Simulation summary

r²SCAN + T-matrix and Boltzmann transport predicts that Ti on Ga's site in zinc-blende GaAs (F-43m) (neutral, 1 unpaired electron, 1e20 defects/cm³) (remark: this method missed its lab check; leaves out scattering by the defect's spin or reorientation) has a reduction of the lattice thermal conductivity at 300 K of 36 % and an added thermal resistivity at 300 K of 13 m K/kW.